rev-vdW-DF2 gives an ordered monolayer of the thiol C6H5F9S (R-SH → RS* + H*, R = 1H,1H,2H,2H-perfluorohexyl, H* on a surface anion) on bare α-Al2O3(0001) (2.56 molecules per nm², 1 per cell) (remark: this kind of calculation missed its lab check; such tilts were far too large) a tilt angle of the tails relative to the surface normal of 58 deg.
rev-vdW-DF2 predicts that an ordered monolayer of the thiol C11H24S (R-SH → RS* + ½ H2, R = undecyl) on bare Mo(110) substrate (areal density 4.77 nm⁻², 1-molecule supercell) (remark: this kind of calculation missed its lab check; such tilts were far too large) has a tilt angle of the tails relative to the surface normal of 34 deg.